Computed values

[r2SCANh] SrLaCuH6 in P3m1: heat of formation = -0.5 eV per atom
[DFT (PBE)] Sc3Ni4Si4 in Immm: heat of formation = -0.9 eV per atom
[DFT (PBE)] CsVO3 in Pbcm: heat of formation = -2.4 eV per atom
[r2SCAN+U] CoFe2O2F4 in P21: heat of formation = -2.2 eV per atom
[r2SCAN+rVV10] K2PdI6 in I4/mmm: heat of formation = -0.8 eV per atom
[r2SCAN+rVV10] MgZr2N2Cl4 in P-3m1: heat of formation = -2.2 eV per atom
[r2SCAN+rVV10] KZnBi in P63/mmc: heat of formation = -0.4 eV per atom
[r2SCAN meta-GGA] Sr3VN3 in Cmcm: heat of formation = -1.1 eV per atom
[r2SCAN meta-GGA] NaCrH4 in P21: heat of formation = -0.1 eV per atom
[r2SCAN meta-GGA] RhSb2 in P21/c: heat of formation = -0.5 eV per atom
[r2SCAN meta-GGA] BaZn2(PO4)2 in P-3: heat of formation = -2.5 eV per atom
[r2SCAN meta-GGA] CsSH in I4/m: heat of formation = -0.9 eV per atom; vs experimental value: CsSH (Pm-3m): formation enthalpy -263 kJ/mol (298 K)